DFT-PBEsol gives La₂ScAlO₆ [R3̄] (remark: doubtful) an electron effective mass of 2.36 m_e.

In the lab, TiO2 (P42/mnm) shows a smallest direct gap of 3.2 eV (rutile). PBE0+D3(BJ)-ATM gives rutile TiO₂ a theoretical smallest direct gap of 4.144 eV.

DFT (LDA) gives the (10-10) surface of Hf2CH [R-3m] (5.7 Å film) (remark: doubtful: it includes the strain energy of another functional's geometry) a surface energy of 3.24 J/m2.

rSCAN predicts that Si₄Ge₃C [P4̄3m] has a theoretical band gap of 0.00 eV.

GFN1-xTB (tight binding) gives a P(S) center (next to 1 Mo and 2 W) in WMoSSe₃ [Cm] (1 out of 4) a theoretical widest gap near the Fermi level of 0.759 eV and a theoretical gap between filled and empty levels of 0.000 eV.

DFT (LDA) predicts that a Cl(Se) center (site 1 of 2) in Zn₃S₂Se [P3m1] (1 out of 8) has a theoretical widest gap near the Fermi level of 1.409 eV and a theoretical gap between filled and empty levels of 0.000 eV.

MS2 predicts that Te2Se [C2] has a theoretical widest gap near the Fermi level of 0.232 eV and a theoretical gap between filled and empty levels of 0.232 eV.

DFT-PBEsol gives a neutral Nᵢ center in Ag [Fm3̄m] (27-atom cell, μi = μi(pure element)) (remark: doubtful) a formation energy of 3.20 eV.

PBE+D3(BJ) predicts that a freestanding sheet of WMo₂S₆ [Cm] (1 ML) has an electron affinity of 4.14 eV.

PET-MAD-S 1.6 (machine-learned potential) gives a neutral V(Ta) center in θ-TaN [P6̄m2] (36-atom cell, N-rich growth conditions) a formation energy of -1.24 eV.

DFT (LDA) predicts that the (100) surface of GeSi3 [C2/m] (18.9 Å film, hydrogen-capped) has an electron affinity of 4.04 eV.

DFT-PBEsol gives an In(Ge) center (site 3 of 3) in Sn₂Ge₃Si₃ [P3m1] (1 out of 12) a lattice constant a of 4.090 Å, a lattice constant c of 13.65 Å, a mean distance from the doped site to its 4 nearest neighbours of 2.689 Å and a change in volume per atom of 1.068 %.